Calculated properties

formula  system  method  remark  result
Lu-doped m-Hf₀.₅Zr₀.₅O₂ (P21/c), 12.5 cat% Lu, with 3.12% compensating O vacancies  stress-free, one quasi-random Hf14Zr14Lu4O62 cell  r2SCAN+rVV10  -  direction-averaged clamped-strain static permittivity 17.4; lowest principal static dielectric constant at constant strain 14.9; intermediate principal static dielectric constant (strain-clamped) 18.0; highest principal static relative permittivity at constant strain 19.5
amorphous InGaZnO4 (cooled at 3 K/ps)  O atom (bonded to 3 In and 1 Ga; 3.37 Å from the defect) at interstitial H (charge -1; as H on metal; nearest metals In at 1.7 Å, Zn at 2.5 Å, Ga at 2.7 Å, Ga at 2.7 Å and Ga at 3.6 Å)  HSE06 on r2SCAN geometries  such values missed their lab check; a learned potential made the glass; usually not the lowest form at this charge; includes a lasting rearrangement of the glass  electric quadrupole coupling constant C_Q of the O-17 nucleus 2.97 MHz
monoclinic (P21/c) HfO2 with Nd on 18.8% of the cation sites and compensating vacancies on 4.69% of the O sites  stress-free, one quasi-random Hf26Nd6O61 cell  r2SCAN+rVV10  -  mean Nd charge state from Bader partitioning, positive for electron loss 2.20 e; mean Hf charge state from Bader partitioning, positive for electron loss 2.71 e; mean O charge state from Bader partitioning, positive for electron loss -1.37 e
clean (10-10)-oriented GaN with a lone scandium atom in the closest of the like top-layer sites not bonded to the reaction site  reaction NH3(g) → NH2* + H* (dissociative adsorption; NH2 goes to the Ga atom and H to the N atom) at two bonded surface atoms (bare Ga and bare N), 1.32 nm² cell  r2SCAN+rVV10  -  ΔZPE of the transition state relative to the separated reactants -0.03 eV; ZPE correction to the reaction energy, separated reactants → product 0.11 eV
AlMe3 adsorbed on fluorinated MgO(111), with 13.1 bridging F per nm²  coverage 1.09 per nm², intact  RPBE-D3//r2SCAN+rVV10  not checked against measurements; counts from the monomer, though the vapour can be largely dimers  adsorption energy, defined as E(adsorbate/surface) − E(surface) − E(free adsorbate) -0.52 eV
amorphous In-Ga-O with In:Ga = 1:1  In atom (neighbours O at 2.13, 2.13, 2.21, 2.21 and 2.30 Å; nearest metal Ga at 3.12 Å; 4.55 Å from the defect) at an O vacancy (charge +1; the missing O was bonded to 3 Ga; nearest metals Ga at 1.8 Å, Ga at 2.5 Å, Ga at 2.7 Å, In at 3.0 Å and Ga at 3.3 Å)  LAK on r2SCAN geometries  not checked against measurements; a learned potential made the glass; it may ionize in a larger cell; the isotropic part lacks core polarization; this form is never the stable one in HSE06  Fermi contact term for ¹¹⁵In 116 MHz; ¹¹⁵In A-tensor principal value (smallest by absolute value) 115 MHz; intermediate-magnitude principal value of the ¹¹⁵In hyperfine tensor 115 MHz; largest-magnitude principal value of the ¹¹⁵In hyperfine tensor 118 MHz
gas-phase dissociative ionization e⁻ + PH2(OSiMe3) → PH2 + OSiMe3⁺ (rearranged) + 2 e⁻  -  B2GP-PLYP-D3(BJ)//ωB97X-D3(BJ)  not checked against measurements  thermodynamic threshold energy at 0 K 9.87 eV
amorphous InGaZnO_x (In/Ga/Zn molar ratio 2/1/1)  O atom (neighbours In at 2.07 Å (which has 6 O), In at 2.11 Å (5 O), In at 2.12 Å (5 O)), defect-free, quenched sample 4, 1 eV broadening, energy scale calibrated to ZnO's measured peak  r2SCAN with a full core hole  such values missed their lab check; a learned potential made the glass  photon energy at which the O K-edge absorption cross section first reaches 0.25 Mb 531.24 eV; O K-edge XAS centroid (528–548 eV) 538.35 eV; O K-edge XANES peak energy (peak 1 of 4) 533.2 eV; energy position of oxygen K-edge XANES peak 2 of 4 537.6 eV; position of the 3rd of 4 oxygen K-edge X-ray absorption peaks 539.6 eV; 4th peak energy in O K-XANES (of 4 peaks) 544.5 eV